[rev-vdW-DF2] atomic Si adsorbed on Si-terminated tetragonal WSi2(112) precovered with 12.1 O per nm², cell cross-section 1.24 nm^2 (remark: the surface itself rearranges; the layer rearranges into a higher form than its reference, and a lower one may exist; may include a further rebuilding of the surface): net atoms-in-molecules (AIM) charge of the adsorbate = 0.14 e, adsorption-induced work function change = 0.00 eV, ω_max of the adsorbate (harmonic) = 347 1/cm
[rev-vdW-DF2] MoCl5 adsorbed on Si-terminated tetragonal MoSi2(112) precovered with 5.6 I per nm², 1.24 nm² cell (remark: the surface itself rearranges; the layer rearranges into a higher form than its reference, and a lower one may exist; the search may have missed a lower arrangement of the layer): net atoms-in-molecules (AIM) charge of the adsorbate = -0.88 e, adsorption-induced work function change = 0.52 eV, ω_max of the adsorbate (harmonic) = 367 1/cm
[rev-vdW-DF2] O2 adsorbed on a (211) rhodium surface already carrying 1.7 ethylcyclopentadienyl ligands per square nanometer, cell cross-section 1.78 nm^2 (remark: it may split as it lands): net atoms-in-molecules (AIM) charge of the adsorbate = -0.72 e, adsorption-induced work function change = 0.18 eV, ω_max of the adsorbate (harmonic) = 738 1/cm
[rev-vdW-DF2] CH3C(CH2)NH/HfN(100) with mixed Hf/N termination: net atoms-in-molecules (AIM) charge of the adsorbate = -0.70 e, work function shift on adsorption at 1 adsorbate per 1.03 nm² = -0.08 eV, ω_max of the adsorbate (harmonic) = 3350 1/cm
[rev-vdW-DF2] Co(CO)4 adsorbed on Si-terminated CoSi2(111) precovered with 2.7 N(CH3)2 per nm², 1.12 nm² cell: net atoms-in-molecules (AIM) charge of the adsorbate = -1.48 e, adsorption-induced work function change = 0.78 eV, ω_max of the adsorbate (harmonic) = 1991 1/cm
[rev-vdW-DF2] HCl adsorbed on (100)-oriented, Co/Si-terminated CoSi after prior adsorption of 15.4 H atoms per nm², cell cross-section 1.17 nm^2: net atoms-in-molecules (AIM) charge of the adsorbate = -0.08 e, adsorption-induced work function change = 0.40 eV, ω_max of the adsorbate (harmonic) = 2384 1/cm
[rev-vdW-DF2] SiHCl2 adsorbed on Si-terminated IrSi(011) (axes b < a < c) precovered with 4.4 PF3 per nm², cell cross-section 1.57 nm^2: net atoms-in-molecules (AIM) charge of the adsorbate = 0.00 e, adsorption-induced work function change = -0.09 eV, ω_max of the adsorbate (harmonic) = 1483 1/cm
[rev-vdW-DF2] CH3 adsorbed on Mo(110) precovered with 3.6 PF3 per nm², 1.12 nm² cell: net atoms-in-molecules (AIM) charge of the adsorbate = -0.45 e, adsorption-induced work function change = 0.05 eV, ω_max of the adsorbate (harmonic) = 2862 1/cm
[rev-vdW-DF2] Ru(dmbd)(CO)3 adsorbed on Ru(10-15) precovered with 5.9 NH per nm², 1.69 nm² cell, dmbd: 2,3-dimethylbutadiene (remark: the layer rearranges into a higher form than its reference, and a lower one may exist; an adsorbed state may be short-lived; the search may have missed a lower arrangement of the layer): net atoms-in-molecules (AIM) charge of the adsorbate = -1.11 e, adsorption-induced work function change = 0.21 eV, ω_max of the adsorbate (harmonic) = 3057 1/cm
[rev-vdW-DF2] SiH2CH3 adsorbed on Si-terminated Mo3Si(110) precovered with 17.7 F per nm², 1.35 nm² cell (remark: the surface itself rearranges; the layer rearranges into a higher form than its reference, and a lower one may exist; an adsorbed state may be short-lived): net atoms-in-molecules (AIM) charge of the adsorbate = 0.39 e, adsorption-induced work function change = -0.53 eV, ω_max of the adsorbate (harmonic) = 3033 1/cm
[rev-vdW-DF2] N2 adsorbed on Ir(111) precovered with 3.1 acac per nm², 1.61 nm² cell, acac: acetylacetonate (remark: the layer rearranges into a lower form than its reference; the layer has a lower arrangement that the search missed; the search may have missed a lower arrangement of the layer): net atoms-in-molecules (AIM) charge of the adsorbate = -0.30 e, adsorption-induced work function change = 0.04 eV, ω_max of the adsorbate (harmonic) = 2066 1/cm
[rev-vdW-DF2] NiCl2(ads) on (Al,Ni)-terminated NiAl(110) with CH3(ads) already present at 7.5 nm⁻², cell cross-section 0.94 nm^2 (remark: the layer rearranges into a higher form than its reference, and a lower one may exist; the layer has a lower arrangement that the search missed): net atoms-in-molecules (AIM) charge of the adsorbate = -1.19 e, adsorption-induced work function change = 0.51 eV, ω_max of the adsorbate (harmonic) = 368 1/cm
[r2SCAN+rVV10] dicobalt hexacarbonyl tert-butylacetylene adsorbed on amorphous Al2O3 with 7.2 F per nm², intact molecule, surface coverage 0.45 nm^-2 (remark: one small patch, and a learned potential made the glass; the surface is metastable, as it has a lower form): net QTAIM charge of the adsorbate = 0.01 e, vacuum-level change caused by the adsorbate = -0.39 eV
[rev-vdW-DF2] CH3N(CH)CH adsorbed on Al/Ru-terminated RuAl(110): net atoms-in-molecules (AIM) charge of the adsorbate = -0.45 e, work function shift on adsorption at 1 adsorbate per 1.01 nm² = -1.13 eV, ω_max of the adsorbate (harmonic) = 3058 1/cm
[rev-vdW-DF2] AlCl4 adsorbed on Al/Cu-terminated η2-CuAl (001) (b < c < a axis convention) (remark: some starts fell apart, so it may be short-lived): net atoms-in-molecules (AIM) charge of the adsorbate = -1.26 e, work function shift on adsorption at 1 adsorbate per 1.23 nm² = 0.42 eV, ω_max of the adsorbate (harmonic) = 344 1/cm
[r2SCAN+rVV10] RuCp2 adsorbed on α-quartz SiO2(10-10) with 7.6 vicinal silanols per nm², intact molecule, surface coverage 0.76 nm^-2: net QTAIM charge of the adsorbate = 0.07 e, vacuum-level change caused by the adsorbate = -0.59 eV
[r2SCAN+rVV10] RuCp2 adsorbed on bare anatase TiO2(001), intact molecule, surface coverage 0.78 nm^-2 (remark: the real surface's reconstruction is left out; the surface is metastable, as it has a lower form; a bond of the surface opens): net QTAIM charge of the adsorbate = 0.12 e, vacuum-level change caused by the adsorbate = -0.48 eV
[rev-vdW-DF2] Al(C2H5)3Cl adsorbed on the Al/Cu-terminated (101) surface of θ-CuAl2: net atoms-in-molecules (AIM) charge of the adsorbate = -0.88 e, work function shift on adsorption at 1 adsorbate per 1.41 nm² = 0.14 eV, ω_max of the adsorbate (harmonic) = 2995 1/cm
[rev-vdW-DF2] CH3CNCH3 on the Ni/Si-terminated NiSi(010) surface (b < a < c setting): net atoms-in-molecules (AIM) charge of the adsorbate = -0.93 e, work function shift on adsorption at 1 adsorbate per 1.16 nm² = -0.97 eV, ω_max of the adsorbate (harmonic) = 3025 1/cm
[r2SCAN+rVV10] O2 on the GaN(10-10) surface, terminated by F on the outermost Ga and H on the outermost N, one per atom, intact molecule, surface coverage 1.01 nm^-2 (remark: at best metastable, as a reacted form is lower in r2SCAN+rVV10): net QTAIM charge of the adsorbate = 0.00 e, vacuum-level change caused by the adsorbate = -0.15 eV, adsorbate spin magnetic moment from Hirshfeld partitioning (absolute value) = 1.97 Bohr magnetons
[rev-vdW-DF2] adsorbed H atom on MnP-structured RhSi(011) (setting b < a < c) with Si termination and a precoverage of 18.9 F per nm², cell cross-section 1.58 nm^2 (remark: the surface itself rearranges; the layer rearranges into a lower form than its reference; an adsorbed state may be short-lived; may include a further rebuilding of the surface): net atoms-in-molecules (AIM) charge of the adsorbate = -0.09 e, adsorption-induced work function change = 0.10 eV, ω_max of the adsorbate (harmonic) = 1310 1/cm